Calculated properties

According to r2SCAN, PdNi2Al in P4/mmm (-0.5% uniaxial strain along [001]) (remark: without LO-TO splitting) has a highest zone-center phonon frequency of 307 cm⁻¹.

According to PBEsol+U+D3(BJ)-ATM, Li₂HgBr₄ in P4̄2m (remark: without LO-TO splitting) has a highest zone-center phonon frequency of 367 cm⁻¹.

At the BEEF-vdW level, TiRhNiAl in F4̄3m (remark: without LO-TO splitting) shows a highest zone-center phonon frequency of 301 cm⁻¹.

At the r2SCAN level, Li₃POSe₃ in Cm (remark: without LO-TO splitting) shows a highest zone-center phonon frequency of 911 cm⁻¹.

According to HSE06, Z-phase TaCrN in P4/nmm (remark: without LO-TO splitting) has a highest zone-center phonon frequency of 611 cm⁻¹.

At the r2SCAN level, Si₃C₂ in Cm (biaxially strained by +1.6% in the (001) plane, cell otherwise fixed) (remark: without LO-TO splitting) shows a highest zone-center phonon frequency of 904 cm⁻¹.

According to PBEsol, Sr₄MgS₅ in I4/mmm (remark: without LO-TO splitting) has a highest zone-center phonon frequency of 340 cm⁻¹.

According to SevenNet-0 (machine-learned potential), MgZn4Se5 in R-3m (remark: without LO-TO splitting) has a highest zone-center phonon frequency of 263 cm⁻¹.